Simulation summary

[PET-OMat-S+D3(BJ) (machine-learned potential)] Ba3Ni2O6Zn in C2, #5: bulk modulus B = 84 GPa
[PBEsol] Pb3Se5Sn2 in Immm, #71: formation energy per atom = -0.5 eV/atom
[PBEsol] Cd3Hg4Te7 in Cm, Sb substituting for Hg (site 2 of 4), 1 in 8 (remark: doubtful): energy of substitution = 1.6 eV
[TASK] BaCd (1 1 0) in Pm-3m, #221, 11.7 Å film: D(E) averaged from about 0.2 eV below to about 0.2 eV above EF = 0.953 states/eV per atom
[rVV10] Bi2GeSe4 in R-3m, #166, point defect Ti_Bi, 1 in 8 (remark: doubtful: the moment doesn't fit the electron count, so bands are partly filled on this k-mesh): total spin magnetic moment of the cell = 0.778 μB, largest on-site spin moment = 0.681 μB
[SCAN+rVV10] SbSeTi in Immm, #71: D(E) averaged from about 0.4 eV below to about 0.4 eV above EF = 0.308 states/eV per atom
[AM05] Al5Pd in I4/mcm, #140, point defect N_i^{×}, 48-atom cell: D(E) averaged from about 0.4 eV below to about 0.4 eV above EF = 0.268 states/eV per atom
[PBEsol] La4Ag2O in I4/mmm, (001) surface, 15.1 Å film: WF = 2.5 eV
[vdW-DF-cx] Au3Cu (1 1 0) in Pmmm, #47, 6.1 Å film: WF = 5.1 eV
[r2SCAN] AuGaTe2 in I-42d, #122, point defect Hg_Ga, 1 in 8: a-axis length = 6.245 Å, c-axis lattice parameter = 12.45 Å, avg. dopant–NN distance (4 neighbors) = 2.807 Å, relative change in mean atomic volume = 0.903 %
[PBEsol] AgAu7In6Sn2 in Pmm2, #25, point defect Ga_Sn (next to 2 Ag and 5 Au), 1 in 4: energy of substitution = 0.0 eV
[OFR2] FeIr3 in P4/mmm, #123, point defect Pd_Fe, 1 in 8 (remark: doubtful): total spin magnetic moment of the cell = 2.391 μB
[r2SCAN] hexagonal CW, point defect S_C, 1 in 18: D(E) averaged from about 0.4 eV below to about 0.4 eV above EF = 0.111 states/eV per atom
[HISS] CoFe3Mn (1 0 0) in Cmmm, #65, 7.9 Å film (remark: doubtful: the cells may be in different spin or electronic states, so their differences needn't come from the stated change): magnetic moment = 2.7 μ_B/atom
[r2SCAN] 6R-TaSe2 in R3m: D(E) averaged from about 0.4 eV below to about 0.4 eV above EF = 0.528 states/eV per atom
[TM] Ge3SeSn2Te4 (1 0 0) in Imm2, #44, 6.3 Å film (remark: doubtful: the gap is so narrow that the bands may be crossed or inverted): calculated lowest direct band-gap energy E_dir = 0.109 eV
[r²SCAN+D3(BJ)] MoNbSe3Te in Pmn21, #31, two-dimensional (2D) nanosheet, 1 layer: average nearest-neighbor distance = 2.584 Å, separation of the outermost nuclei along the surface normal = 3.545 Å, a-axis length = 3.449 Å, b = 5.962 Å
[LDA] C2CoSc (1 0 0) in P4/nmm, #129, 5.0 Å film: D(E) averaged from about 0.2 eV below to about 0.2 eV above EF = 0.624 states/eV per atom
[r²SCAN+SOC] Al3Cu2La in P6/mmm, #191: D(E) averaged from about 0.4 eV below to about 0.4 eV above EF = 0.287 states/eV per atom
[r2SCAN] Al2B5N7 in R3m, substitutional Zn impurity at the B site (site 2 of 5), Zn doping level: 20%: a-axis length = 2.782 Å, c-axis lattice parameter = 49.38 Å, avg. dopant–NN distance (4 neighbors) = 1.933 Å, relative change in mean atomic volume = 10.09 %
[r2SCAN] Ge3Si7Sn2 in Cm, #8, point defect As_Ge (next to 2 Ge and 2 Si), 1 in 9 (remark: doubtful): energy of substitution = 0.5 eV
[r2SCAN] Ba2NaO9Ta3 in P-3m1, #164, point defect Ta_i^{×}, 30-atom cell, from the pure elements: ΔEf = 6.9 eV
[r2SCAN] Mg2Cu3Ga in P63/mmc, Sn substituting for Ga, 25% Sn: a-axis length = 5.064 Å, c-axis lattice parameter = 8.046 Å, avg. dopant–NN distance (6 neighbors) = 2.619 Å, relative change in mean atomic volume = 2.638 %
[HSE06] rutile O2V, point defect Ru_V, 25% Ru (remark: doubtful): total spin magnetic moment of the cell = 1 μB, largest on-site spin moment = 1.499 μB